First-principles data

HISS run on orthorhombic Au4 S1 Se2 Te1 Tl4 [No. 44] finished: me* = 0.28 m_0
r²SCAN+D3(BJ) run on Lu2PbBr2 [R-3m] (remark: without LO-TO splitting) finished: highest-frequency Γ mode without LO–TO splitting = 156 cm-1